Compound & Case & Theory & Remark & Result \\
\hline
Mo(CO)6(a) → Mo(CO)5(a) + CO(a) on the molybdenum (110) surface & - & rev-vdW-DF2 & this method puts whole depositions too far uphill & ΔE of reaction with adsorbates at infinite separation -1.20 eV \\
SiH decomposition (SiH* → H* + Si*) over O-modified Ru(0001) with 11.8 O adatoms per nm² & 1.02 nm² surface supercell & optB88-vdW//rev-vdW-DF2 & not checked against measurements & ΔE of reaction with adsorbates at infinite separation 0.42 eV \\
amorphous SiO2 with 4.1 OH per 100 Å² of surface & reaction O-H* + WCl5 → O-WCl4* + HCl at a full inhibitor layer of bis(dimethylamino)dimethylsilane (bound by SiMe2(NMe2)2 + H* → SiC4H12N* + C2H7N; 2.1 per nm²), 1.45 nm² surface unit cell & optB88-vdW//r2SCAN+rVV10 & not checked against measurements; one patch of a glass that a learned potential made; the slab has a lower form & final-state energy with products adsorbed, relative to reactants at infinite separation -0.23 eV; ΔEr for non-interacting reactants going to non-interacting products 0.20 eV \\